Within RPBE//r2SCAN+rVV10, the reaction In* + B(CH3)3(g) → [1 B in In's place]* + In(CH3)3(g) at a top In atom (originally bonded to 5 O) on (111)-oriented bixbyite In2O3 with a clean surface (in-plane supercell area: 1.78 nm2) (remark: not checked against measurements) is found to have a ΔE_rxn of the conversion of 1.29 eV. The reaction Cu* + SiF4(g) → [1 Si in Cu's place, with 3 F adsorbed]* + CuF(g) at a top Cu atom (originally bonded to 1 O) on (111)-oriented Cu2O with a clean surface (in-plane supercell area: 1.24 nm2) was studied in HSE06-D3(BJ)//r2SCAN+rVV10 (remark: not checked against measurements; a state may be metastable; another spin state is close in energy; its electronic state is in doubt; the new atom lies far from the old one's site), where its ΔE_rxn of the conversion equals 3.13 eV. The reaction Hf* + WF6(g) → [1 W in Hf's place, with 2 F adsorbed]* + HfF4(g) at a top Hf atom (originally bonded to 6 O) on clean m-HfO2(-111) (in-plane supercell area: 1.31 nm2) was studied in r2SCAN+rVV10 (remark: not checked against measurements), where its ΔE_rxn of the conversion equals -1.45 eV. The reaction Zn* + GeCl4(g) → [1 Ge in Zn's place, with 2 Cl adsorbed]* + ZnCl2(g) at a top Zn atom (originally bonded to 3 O) on bare (10-10) surface of wurtzite ZnO (in-plane supercell area: 1.34 nm2) was studied in r2SCAN+rVV10 (remark: not checked against measurements), where its ΔE_rxn of the conversion equals -1.72 eV. The reaction Sc* + AlCl3(g) → [1 Al in Sc's place]* + ScCl3(g) at a top Sc atom (originally bonded to 5 O) on (111)-oriented bixbyite Sc2O3 with a clean surface (in-plane supercell area: 1.67 nm2) was studied in HSE06-D3(BJ)//r2SCAN+rVV10 (remark: not checked against measurements), where its ΔE_rxn of the conversion equals 0.72 eV. The reaction Al* + ZrCl4(g) → [1 Zr in Al's place, with 1 Cl adsorbed]* + AlCl3(g) at a top Al atom (originally bonded to 3 O) on α-Al2O3 (0001), clean surface (in-plane supercell area: 1.37 nm2) was studied in HSE06-D3(BJ)//r2SCAN+rVV10 (remark: not checked against measurements), where its ΔE_rxn of the conversion equals -0.54 eV. The reaction Sn* + NbCl5(g) → [1 Nb in Sn's place, with 1 Cl adsorbed]* + SnCl4(g) at a top Sn atom (originally bonded to 5 O) on clean SnO2(110) (rutile) (in-plane supercell area: 1.29 nm2) was studied in ωB97M-V//r2SCAN+rVV10 (remark: not checked against measurements; sensitive to the slab's thickness), where its ΔE_rxn of the conversion equals -2.49 eV. Within ωB97M-V//r2SCAN+rVV10, the reaction Y* + WF6(g) → [1 W in Y's place, with 3 F adsorbed]* + YF3(g) at a top Y atom (originally bonded to 5 O) on bare bixbyite Y2O3(111) (1.94 nm² cell) (remark: not checked against measurements) is found to have a ΔE_rxn of the conversion of -5.17 eV. Within rev-vdW-DF2//r2SCAN+rVV10, the reaction Cu* + AlCl3(g) → [1 Al in Cu's place, with 1 Cl adsorbed]* + CuCl2(g) at a top Cu atom (originally bonded to 3 O) on (111)-oriented CuO with a clean surface (in-plane supercell area: 1.39 nm2) (remark: not checked against measurements; a lower magnetic state may exist; its electronic state is in doubt; r2SCAN+rVV10 distorts this crystal's cell) is found to have a ΔE_rxn of the conversion of -0.39 eV. Within HSE06-D3(BJ)//r2SCAN+rVV10, the reaction Ga* + SiCl4(g) → [1 Si in Ga's place, with 1 Cl adsorbed]* + GaCl3(g) at a top Ga atom (originally bonded to 3 O) on pristine β-Ga2O3(010) (in-plane supercell area: 1.37 nm2) (remark: not checked against measurements; the surface is metastable, as it has a lower form) is found to have a ΔE_rxn of the conversion of -3.34 eV. The reaction Zr* + 2 Ga(CH3)3(g) → [2 Ga in Zr's place, with 2 CH3 adsorbed]* + Zr(CH3)4(g) at a top Zr atom (originally bonded to 6 O) on clean m-ZrO2(-111) (in-plane supercell area: 1.33 nm2) was studied in ωB97M-V//r2SCAN+rVV10 (remark: not checked against measurements), where its ΔE_rxn of the conversion equals 3.39 eV. The reaction Co* + BBr3(g) → [1 B in Co's place, with 1 Br adsorbed]* + CoBr2(g) at a top Co atom (originally bonded to 5 O) on (100)-oriented CoO with a clean surface (in-plane supercell area: 1.42 nm2) was studied in HSE06-D3(BJ)//r2SCAN+rVV10 (remark: not checked against measurements), where its ΔE_rxn of the conversion equals -1.42 eV. The reaction Ni* + TiF4(g) → [1 Ti in Ni's place, with 2 F adsorbed]* + NiF2(g) at a top Ni atom (originally bonded to 5 O) on (100)-oriented NiO with a clean surface (in-plane supercell area: 1.38 nm2) was studied in RPBE//r2SCAN+rVV10 (remark: not checked against measurements), where its ΔE_rxn of the conversion equals 1.89 eV. The reaction Ti* + 2 AlCl3(g) → [2 Al in Ti's place, with 2 Cl adsorbed]* + TiCl4(g) at a top Ti atom (originally bonded to 5 O) on adsorbate-free anatase TiO2(101) (in-plane supercell area: 1.55 nm2) was studied in RPBE//r2SCAN+rVV10 (remark: not checked against measurements), where its ΔE_rxn of the conversion equals -2.10 eV. The reaction Mg* + BF3(g) → [1 B in Mg's place, with 1 F adsorbed]* + MgF2(g) at a top Mg atom (originally bonded to 5 O) on (100)-oriented MgO with a clean surface (in-plane supercell area: 1.41 nm2) was studied in HSE06-D3(BJ)//r2SCAN+rVV10 (remark: not checked against measurements), where its ΔE_rxn of the conversion equals 3.32 eV. Within ωB97M-V//r2SCAN+rVV10, the reaction La* + WF6(g) → [1 W in La's place, with 3 F adsorbed]* + LaF3(g) at a top La atom (originally bonded to 6 O) on bare hexagonal La2O3(0001) (1.20 nm² cell) (remark: not checked against measurements) is found to have a ΔE_rxn of the conversion of -3.85 eV.